DFT (LDA) run on HfVO4 (I-4m2), initial structure: I-4m2 finished: average DOS within approximately ±0.2 eV of the Fermi level = 0.537 states/eV per atom, spin polarization P close to the Fermi level = 88.81 %, maximum local spin moment = 0.876 μB
rVV10 run on ReSbBr (P-6m2) finished: computed Eg = 0.00 eV
DFT (PBE) run on Ti3Pt2CuAl6 (Imm2), biaxially strained by +1% in the (010) plane finished: average DOS within approximately ±0.4 eV of the Fermi level = 0.519 states/eV per atom
DFT (PBE) run on WCo2Al (Fm-3m), ↑↓↑↓ spin stacking of (111) planes finished: average DOS within approximately ±0.4 eV of the Fermi level = 1.214 states/eV per atom, maximum local spin moment = 0.476 μB, ΔE vs. the FM-initialized calculation = 66.42 meV per Co atom
optB88-vdW run on cubic Li3Bi (Fm-3m) finished: volume = 18.7 Å³ per atom
HSE06@PBE run on GeSiO4 (P21), biaxially strained by -1.6% in the (001) plane finished: computed minimum vertical band gap = 6.122 eV
DFT (PBEsol) run on MgZn4O5 (R3m), -0.5% biaxial strain in the (0001) plane finished: volume = 11.7 Å³ per atom
HSE06@PBE run on chalcopyrite magnesium silicon diphosphide finished: computed minimum vertical band gap = 2.031 eV [lab value: band gap = 2.03 eV (chalcopyrite)]
MS2 run on CoNbO4 (Cmmm), at 5 GPa finished: average DOS within approximately ±0.2 eV of the Fermi level = 0.092 states/eV per atom
PBE+D4 run on ZnHgBr4, two-dimensional structure, in-plane εxx = εyy = +3.6% finished: computed minimum vertical band gap = 2.002 eV
r²SCAN+SOC run on SrGaAl2Si (P-3m1), -1% [1-100] uniaxial strain finished: average DOS within approximately ±0.2 eV of the Fermi level = 0.282 states/eV per atom
rev-vdW-DF2 run on WMoTe4 (P-6m2), biaxially strained by +1.5% in the (0001) plane finished: softest optical mode frequency at q = 0 (negative if unstable) = 24.29 cm⁻¹
DFT (PBEsol) run on CoPt2Ni (Pmmm) finished: longest Ni–X distance (X = first-shell neighbor) = 2.668 Å
DFT (PBEsol) run on SnSi2Ge3 (P3m1), uniaxial ε_[0001] = +2%, ε⊥ = 0 finished: average DOS within approximately ±0.2 eV of the Fermi level = 0.073 states/eV per atom, strain energy Es = 4.071 meV/atom, σ_uniaxial (tensile > 0) = 2.684 GPa
WC run on PbSnO3 (P4mm) finished: formation energy = -1.48 eV/atom
PET-OMat-S (machine-learned potential) run on Ti2Ta2Ru5Ni (P4mm) (remark: without LO-TO splitting) finished: highest-frequency Γ mode without LO–TO splitting = 276 cm⁻¹
MACE-MPA-0 (machine-learned potential) run on GdNiAl3 (I4mm) finished: formation energy = -0.57 eV/atom
hybrid DFT (HSE06) run on SnHgSe2 (Cm) finished: computed minimum vertical band gap = 0.850 eV
PBE+D3(BJ) run on K3NaTe2O6 (P-3), biaxially strained by -2.4% in the (0001) plane finished: computed minimum vertical band gap = 3.759 eV
PET-OMat-S (machine-learned potential) run on Ge4SnC3 (P3m1), biaxially strained by +1.5% in the (0001) plane finished: strain energy Es = 4.363 meV/atom, average of the two in-plane principal stresses (tension taken as positive) = 2.783 GPa
DFT (PBEsol) run on MoSSe, two-dimensional structure (remark: doubtful) finished: electron affinity = 4.32 eV
GW (G0W0 from LDA) run on Al3PAs2 (P3m1), pressurized to 3 GPa finished: computed Eg = 1.79 eV
DFT (PBEsol) run on InGa2TiSb4 (Pmm2), lattice fixed to that of InGa2AlSb4 finished: computed Eg = 0.00 eV
DFT (PBEsol) run on K2Ag2SeTe (P4mm) finished: softest optical mode frequency at q = 0 (negative if unstable) = 22.38 cm⁻¹
DFT (PBEsol) run on ZrO2 (zirconium oxide) (P42/nmc), -0.75% [110] uniaxial strain finished: computed Eg = 4.04 eV [lab value: unstrained ZrO2 (tetragonal, P42/nmc): band gap = 5.8 eV]
DFT (r2SCAN) run on SnGe (P63/mmc) finished: ⟨vF⟩ = 9.863 10⁵ m/s
DFT (PBE) run on CdZn3O4 (P3m1) finished: formation energy = -1.28 eV/atom
SevenNet-0 (machine-learned potential) run on ZrPtS4, two-dimensional structure, in-plane uniaxial ε = +2%, ⊥ shortest lattice translation finished: strain energy Es = 1.478 meV/atom, 2D uniaxial stress σ (positive in tension) = 0.642 N/m
MACE-MPA-0 (machine-learned potential) run on RbNaH2O2 (Pm) finished: K0 = 13 GPa
DFT (LDA) run on Li2FeNi3O8 (R-3m), biaxially strained by +1.5% in the (0001) plane finished: average DOS within approximately ±0.4 eV of the Fermi level = 0.484 states/eV per atom, spin polarization P close to the Fermi level = -52.90 %, maximum local spin moment = 1.163 μB, strain energy Es = 3.218 meV/atom, average of the two in-plane principal stresses (tension taken as positive) = 4.129 GPa
DFT (PBE) run on InScO3 (R32) finished: computed Eg = 2.91 eV
DFT (r2SCAN) run on Mn2P (P-62m), spins ferromagnetic (remark: doubtful: the average over energy may be far from the value at the Fermi level itself, and can even change the other way) finished: average DOS within approximately ±0.2 eV of the Fermi level = 0.633 states/eV per atom